DFT results

At the r2SCAN+rVV10 level, NaSO3F·H2O (P21) shows a density of 2.19 g/cm³ and a cohesive energy of 3.98 eV/atom.

According to HSE, Li5KP2 (R-3m, rhombohedral) has a calculated least direct gap of 1.65 eV.

At the r²SCAN level, SrLi2Na2P2 (R-3m, rhombohedral) shows a formation energy of -0.82 eV per atom.

According to PBE0, ScClO8S (Fmm2, orthorhombic) has a net magnetic moment of 0.00 μB per atom.